Formula  Space group  System  Method  Remark  Substitution energy [eV]
LiNbO3-type zinc metagermanate  R3c  Re substitutional on Ge (ReGe), substitution level 1/8  SevenNet-0 (machine-learned potential)  -  1.4
Ge11 Sn1  P1  Al substitutional on Ge (AlGe) (site 9 of 11), substitution level 1/33  PET-MAD-S 1.6 (machine-learned potential)  -  -0.2
rock-salt niobium monocarbide  -  Mn substitutional on Nb (MnNb), substitution level 1/16  r²SCAN+rVV10  doubtful  2.3
Ge1 N8 Si2 Sn3  R3m  As substitutional on N (AsN) (next to 2 Si and 2 Sn), substitution level 1/16  PET-OMAD-S (machine-learned potential)  -  3.4
Sb2Se2Te  R-3m  Nb substituting for Sb, 1 in 14  LDA  doubtful: it includes the strain energy of another functional's geometry  -0.2
Al1 In1 S2  C2/m  Cl substitutional on S (ClS) (2-fold site), substitution level 1/16  PBEsol  -  -0.4
Ba2 H6 Mg1  Fm3̄m  Sb substitutional on Mg (SbMg), substitution level 1/8  r2SCAN  -  4.9
Zr6C2NSe3  C2/m  I substituting for Se (site 1 of 2), 1 in 9  vdW-DF2  doubtful: it includes the strain energy of another functional's geometry  2.2